DFT results

GGA-PBEsol run on rhombohedral intermetallic Co2PdNi2 (R-3m), 20 GPa finished: volume change = -7.258 %
GGA-PBE run on orthorhombic ZrNb2CN2 (Immm) finished: average volume per atom = 11.4 A^3/atom
GGA-PBEsol run on CaCu5-type lanthanum pentanickel, under biaxial strain of +1.5% in the (11-20) plane (remark: doubtful: the average over energy may be far from the value at the Fermi level itself, and can even change the other way) finished: mean density of states in a window of roughly ±0.2 eV centred on EF = 1.059 states/eV per atom
r²SCAN run on LiPdZn2 (Fm-3m), at 5 GPa finished: incompressibility = 124 GPa
GGA-PBEsol run on trigonal CdAl2CGe (P3m1), at the lattice parameters of ZnAl2CGe finished: mean density of states in a window of roughly ±0.2 eV centred on EF = 0.472 states/eV per atom
r²SCAN run on orthorhombic PbSi2CGe2 (Imm2) finished: mean density of states in a window of roughly ±0.2 eV centred on EF = 0.019 states/eV per atom
PET-OMat-S (machine-learned potential) run on orthorhombic Mn2Cu2GeSb (Pmm2), under biaxial strain of +2% in the (100) plane finished: E(ε) − E(0) = 4.413 meV atom⁻¹, direction-averaged in-plane stress σip (positive for tension) = 2.171 GPa
GGA-PBE run on orthorhombic Zn5SSe3Te (Imm2), under biaxial strain of +0.8% in the (001) plane (remark: without LO-TO splitting) finished: highest Γ-point phonon frequency = 273 cm⁻¹
PBE+D3(BJ) run on monoclinic Ta2Mo2S5Se3 (Pm), +3% [100]/[010] shear strain finished: computed VBM–CBM gap = 0.00 eV
GGA-PBE run on cubic Li3NbS4 (lithium niobium sulfide) (P-43m) finished: VRH shear modulus G = 6.74 GPa, polycrystalline Young's modulus (Hill) = 16.94 GPa, elastic tensor component C11 = 31.28 GPa, elastic tensor component C12 = 1.79 GPa, elastic tensor component C44 = 3.74 GPa
PW91 run on SrSn3O4 (strontium tin oxide), ultrathin sheet (remark: doubtful) finished: ionisation energy = 3.23 eV
GGA-PBE run on trigonal Sn2CdSeTe2 (P3m1) finished: E_f = -0.36 eV atom⁻¹